Simulation summary

formula & symmetry & case & theory & remark & result \\
\hline
InGaAl2O6 & Cm & - & SevenNet-l3i5 (machine-learned potential) & without LO-TO splitting & highest zone-center phonon frequency 763 cm⁻¹ \\
ZrSi3O8 & P3 & +1.6% uniaxial strain along [0001] & rigid-ion Morse (force field) & - & energy relative to the unstrained cell 2.313 meV/atom; uniaxial stress, positive in tension 2.482 GPa \\